formula	system	functional	remark	lower limit of log10 of the uptake rate on oxidised TiN over that on HfO2 (150 °C)	lower limit of log10 of the uptake rate on oxidised TiN over that on HfO2 (250 °C)	lower limit of log10 of the uptake rate on oxidised TiN over that on HfO2 (350 °C)	upper limit of log10 of the uptake rate on oxidised TiN over that on HfO2 (150 °C)	upper limit of log10 of the uptake rate on oxidised TiN over that on HfO2 (250 °C)	upper limit of log10 of the uptake rate on oxidised TiN over that on HfO2 (350 °C)
TiN(111) bearing a full monolayer of O on the next N sites, one third of them capped with H, vs. amorphous HfO2 at 6.7 OH/nm²	initial uptake of tetrakis(dimethylamido)hafnium after the inhibitor acetylacetone (enol) (100 Pa; a layer with a one-molecule gap in each cell wherever it stays), precursor at 10 Pa	transition-state theory on optB88-vdW//r2SCAN+rVV10 (no better than guessing on published processes)	r2SCAN+rVV10 missed its lab check on sticking probabilities; first steps on ideal surfaces, not a film's selectivity; one patch of a glass that a learned potential made; the limits are for a further step that takes 1 s or no time; this approach missed its lab check on selectivity; uptake on HfO2 is rough; uptake on oxidised TiN is rough	4.8	5.9	6.6	15.5	14.5	13.8